{"compound": "Al_6/CH3–Si(111) (one CH3 on each top-layer Si atom)", "system": "minimum-energy surface-parallel geometry", "method": "r2SCAN+rVV10", "shortest Al-Al distance within the cluster [Å]": 2.49, "shortest distance to a surface H atom [Å]": 3.10, "net Hirshfeld spin moment on the cluster [μB]": 0.0, "adhesion energy against the free cluster frozen in this shape (positive if bound) [eV]": 0.68}
{"compound": "aluminum cluster (n = 5) on a bare GaN(10-10) substrate", "system": "minimum-energy surface-parallel geometry", "method": "r2SCAN+rVV10", "shortest Al-Al distance within the cluster [Å]": 2.67, "shortest distance to a surface N atom [Å]": 1.88, "net Bader charge on the cluster [e]": 4.71, "net Hirshfeld spin moment on the cluster [μB]": 0.6, "adhesion energy against the free cluster frozen in this shape (positive if bound) [eV]": 13.16}
{"compound": "cluster of 5 Al atoms on Al(111)", "system": "most stable structure that is 3D or stands on the surface", "method": "r2SCAN+rVV10", "shortest Al-Al distance within the cluster [Å]": 2.68, "shortest distance to a surface Al atom [Å]": 2.67, "net Hirshfeld spin moment on the cluster [μB]": 0.0, "adhesion energy against the free cluster frozen in this shape (positive if bound) [eV]": 7.26}
{"compound": "5-atom Al nucleus on an Ir(111) substrate", "system": "minimum-energy surface-parallel geometry", "method": "r2SCAN+rVV10", "shortest Al-Al distance within the cluster [Å]": 2.75, "shortest distance to a surface Ir atom [Å]": 2.45, "net Bader charge on the cluster [e]": 6.74, "net Hirshfeld spin moment on the cluster [μB]": 0.0, "adhesion energy against the free cluster frozen in this shape (positive if bound) [eV]": 16.00}
{"compound": "2-atom Al nucleus on a Rh(111) substrate", "system": "minimum-energy surface-parallel geometry", "method": "DFT (PBEsol)", "shortest Al-Al distance within the cluster [Å]": 2.81, "shortest distance to a surface Rh atom [Å]": 2.40, "net Bader charge on the cluster [e]": 2.36, "net Hirshfeld spin moment on the cluster [μB]": 0.0, "adhesion energy against the free cluster frozen in this shape (positive if bound) [eV]": 7.84}
{"compound": "aluminum cluster (n = 6) on a bare TiN(100) substrate", "system": "minimum-energy surface-parallel geometry", "method": "r2SCAN+rVV10", "shortest Al-Al distance within the cluster [Å]": 2.85, "shortest distance to a surface N atom [Å]": 1.95, "net Bader charge on the cluster [e]": 2.42, "net Hirshfeld spin moment on the cluster [μB]": 0.0, "adhesion energy against the free cluster frozen in this shape (positive if bound) [eV]": 10.61}
{"compound": "Al_3 cluster on uncovered β-Si3N4(0001)", "system": "most stable structure that is 3D or stands on the surface", "method": "r2SCAN+rVV10", "remark": "the surface is metastable, as it has a lower form", "shortest Al-Al distance within the cluster [Å]": 2.47, "shortest distance to a surface N atom [Å]": 1.84, "net Hirshfeld spin moment on the cluster [μB]": 0.9, "adhesion energy against the free cluster frozen in this shape (positive if bound) [eV]": 7.58}
{"compound": "6-atom aluminum nucleus on α-cristobalite SiO2(101) bearing 4.9 single (non-geminal) silanols per nm²", "system": "most stable structure that is 3D or stands on the surface", "method": "r2SCAN+rVV10", "remark": "may include a change of the surface itself", "shortest Al-Al distance within the cluster [Å]": 2.50, "shortest distance to a surface O atom [Å]": 1.98, "net Hirshfeld spin moment on the cluster [μB]": 0.0, "adhesion energy against the free cluster frozen in this shape (positive if bound) [eV]": 1.70}